With DFT-LDA, we obtain for a freestanding sheet of alpha-plumbous oxide (1 layer) a ΔEf of -1.2 eV/atom.
With PET-OMat-S (machine-learned potential), we obtain for hexagonal WSiC2(11-20) surface (P63mc) (7.7 Å film) a surface energy σ of 1.9 J m-2.